Computed values

Formula & Space group & System & Method & Remark & Result \\
\hline
α-cristobalite SiO2(101) with 4.9 single silanols per nm² & - & band of the Si-O stretch of OH bonded to Si (mixed with the bend of OH bonded to Si; motion of the slab's own bonds; the lower in wavenumber of 2 such; 2 modes per cell) at the reacting site after the step O-Ru(C5H5)* + H2O + H2O → O-Ru(OH)* + CpH + H2O (earlier: RuCp2 binds at O-H and loses Cp as CpH), 1.6 nm² cell & r²SCAN+rVV10 & the product may have lower forms & d$_{avg}$ of the bonds involved in the stretching mode 1.635 Å; bond-projected interatomic force constant in Cartesian coordinates 25.4 eV/Å²; proportion of the band due to the named motion 63 % \\
the reaction N2H4* → NH2NH* + H* on Rh(211) precovered with 5.6 Cl per nm² & - & 1.07 nm² cell & harmonic transition-state theory on rev-vdW-DF2 & this method missed its lab check on clean surfaces' barriers; the layer rearranges into a higher form than its reference, and a lower one may exist; any barrier to entering the layer is left out & log10 of the reactive uptake coefficient at 300 °C, excluding site blocking by the layer 0.0 \\
cobalt disilicide & Fm$\bar{3}$m, cubic & cleavage through a sheet of interstitial C in the (111) plane, fluorite prototype, 2.05 C/nm² or 1 per 4 primitive cells in the plane, uncharged cell, cleavage between planes with d = 1.53 Å, Si outermost on both fracture surfaces & r²SCAN+rVV10 on r²SCAN geometries & not checked against measurements & change in relaxed work of separation per C atom (bulk-to-surface segregation energy, negative if embrittling) -1.08 eV; relative change in relaxed work of separation with respect to the pure crystal -9.2 %; relaxed work of separation W$_{sep}$ (both surfaces combined) 3.49 J m-2 \\
wolfram & Pm$\bar{3}$n, cubic & migration of the Pd interstitial & optB86b-vdW on r²SCAN geometries & the same calculation in r2SCAN missed its lab check & E$_{saddle}$,max − E$_{sub}$ 7.08 eV \\
gas-phase dissociative electron attachment e⁻ + SnCpCl3 → SnCpCl2⁻ + Cl & - & - & ωB97M-V//ωB97X-D3(BJ) & not checked against measurements & reaction threshold energy from thermochemistry at 0 K -0.11 eV \\
a-In–Ga–Zn–O with cation ratio In:Ga:Zn = 1:4:1 & - & O atom (bonded to 3 Ga; 3.24 Å from the defect) at interstitial H (charge +1; as a hydroxyl; nearest metals Ga at 2.4 Å, Zn at 2.5 Å, Ga at 3.1 Å, Ga at 3.2 Å and Ga at 3.3 Å) & r2SCAN & not checked against measurements; a learned potential made the glass; includes a lasting rearrangement of the glass; without the cell's charged background, about 0.2 eV higher per unit of positive charge; with the core hole its sign may differ & O 1s binding energy shift without final-state effects, relative to the O average in the defect-free film 0.61 eV; initial-state contribution to the O 1s binding energy shift, referenced to the same atom with no defect present 0.19 eV \\
the reaction CH3OH* → CH3* + OH* on Ru(0001) precovered with 1.3 (Cp) per nm² & - & 1.59 nm² cell & RPBE//rev-vdW-DF2 & not checked against measurements & reaction energy with each species adsorbed separately -0.61 eV \\
corundum (aluminum(III) oxide) & - & Al vacancy complexed with a Ga atom occupying an Al lattice site ($\mathrm{V_{Al}}$–$\mathrm{Ga_{Al}}$), charge 0, spin 3/2, about C1 symmetry, nucleus: O with 2 Al at 1.87 to 1.93 Å and 1 Ga at 2.03 Å, with the most spin & HSE06 & a state with opposed spins is lower; the ground state is unsure & isotropic part of the ¹⁷O hyperfine tensor -16.0 MHz; anisotropic ¹⁷O hyperfine coupling constant b (A∥ = a + 2b) -40.5 MHz; eQV_zz/h at the ¹⁷O nucleus -13.2 MHz; quadrupolar asymmetry parameter η$_Q$ 0.21; N↑ − N↓ in the atom's Voronoi cell 0.786 electrons; s-orbital spin population in the atom's PAW sphere 0.012 electrons \\
MgZn3Se4 & P-43m & Y on Zn's site, an ordered alloy, in the growth that favours it most, with chemical potentials relative to the elements of -2.95 eV for Y and 0 eV for Zn & r²SCAN with HSE06 band edges & not checked against measurements & E$_{form}$ at the VBM (q = +1) -0.46 eV; E$_{form}$ at the VBM (q = -1) 5.26 eV; energy of defect formation with the Fermi level at the gap centre 0.86 eV \\
amorphous In-Ga oxide (In:Ga = 1:2) & - & O atom (of a hydroxyl; neighbours Ga at 1.87 Å (which has 4 O), Ga at 2.20 Å (5 O), Ga at 2.31 Å (5 O); H at 1.008 Å; 1.01 Å from the defect) at interstitial H (charge +1; as a hydroxyl; nearest metals Ga at 2.2 Å, Ga at 2.4 Å, Ga at 2.7 Å, Ga at 2.7 Å and Ga at 2.8 Å) & LAK ΔSCF on r²SCAN geometries & a learned potential made the glass; includes a lasting rearrangement of the glass; without the cell's charged background, about 0.2 eV higher per unit of positive charge & O 1s BE shift vs. mean O BE of the defect-free film 1.14 eV \\
an As vacancy near the interface of HfO2 on GaAs(110) & - & 5.0 Å into the GaAs from interface 1, the upper (110) face of GaAs against HfO2, at a site bonded to 4 Ga & r2SCAN & one site in one model; a metastable level in HSE06; the defect moves or rebonds away from this site; the same calculation in HSE06 missed its lab check & trap energy E$_T$ − E$_V$ for the -1/-2 transition, with respect to the GaAs valence band 0.82 eV; trap energy E$_T$ − E$_V$ for the -2/-3 transition, with respect to the GaAs valence band 0.48 eV \\
a-GaZnO (Ga:Zn = 1:5) & - & O atom (bonded to 1 Ga and 2 Zn; 2.72 Å from the defect) at an O vacancy (charge 0; the missing O was bonded to 2 Ga and 1 Zn; nearest metals Ga at 1.6 Å, Ga at 1.8 Å, Zn at 2.5 Å, Zn at 3.0 Å and Zn at 3.4 Å) & r2SCAN & not checked against measurements; a learned potential made the glass; with the core hole its sign may differ & O 1s binding energy shift without final-state effects, relative to the O average in the defect-free film -0.03 eV; initial-state contribution to the O 1s binding energy shift, referenced to the same atom with no defect present 0.04 eV \\
a-InZnO (In:Zn = 5:1) & - & In atom (bonded to 6 O at 2.12 to 2.37 Å) (the lower in coupling of 2 such), no defects, quench #4 & r²SCAN with semicore states & such values missed their lab check, which had only other elements; a learned potential made the glass & ¹¹⁵In quadrupole coupling C_Q (eQV_zz/h) 189 MHz \\
aluminium arsenide & - & O atom occupying an As lattice site ($\mathrm{O_{As}}$), q = -1, O displaced from the lattice site after relaxation & PBEsol (partly with r²SCAN force constants) + T-matrix & not checked against measurements; the defect's scattering is probably a little low; a charged defect's resonance can depend on the cell's size & lowest resonance frequency of phonon scattering from scattering phase shifts, sharp and broad resonances alike 4.1 THz \\
Be-doped cubic BN (F-43m) with 6.25% of the B sites substituted (5.3×10²¹ cm⁻³) & - & neutral dopants in a periodic supercell, undoped r2SCAN lattice parameters, without SOC & TASK on r²SCAN geometries & not checked against measurements & VBM shift upon doping, with host-core alignment 0.195 eV; band-unfolding weight of the VBM state 95 %; Be contribution to the valence band maximum 2.2 %; ΔE$_{CBM}$ (doped minus undoped, host cores aligned) 0.221 eV; Bloch spectral weight of the CB edge 99 %; percentage contribution of beryllium to the conduction band minimum (CBM) 2.9 % \\
diamond(001)-2×1 with the rest of the surface covered by H & - & reaction H(g) + NH2* → NH* + H2(g) (abstraction by a radical) at a surface C atom, neighbouring C capped by H, 1.01 nm² simulation cell & rev-vdW-DF2//r²SCAN+rVV10 & r2SCAN+rVV10 missed its lab check on barriers & E$_a$ (relative to the adsorbed state) 0.10 eV; transition-state energy relative to the separated reactants -0.04 eV; reverse activation barrier measured from the adsorbed final state 0.46 eV; overall reaction barrier, maximum energy rise from any state to a subsequent state, including product desorption 0.10 eV \\